{"formula": "BiSb3SeTe5", "sg": "Pm, no. 6", "xc": "HSE06+D3", "formation energy referenced to the P2/m phases of Sb4SeTe5 and Bi4SeTe5 [meV/atom]": 3.081}